formula; symmetry; theory; remark; volume per atom [A^3/atom]
Hf3Pb; Pm-3m; r2SCAN meta-GGA; -; 22.1
BiSb2As5Te6; Pm; SCAN+rVV10; doubtful: it relaxed to a cell whose proportions differ from the given one's by over 8%; 27.7
ScAg3Zn8; P3m1; vdW-DF2; -; 16.7
In4TeS3; Pm; PET-MAD-S 1.6+D3(BJ) (machine-learned potential); -; 25.8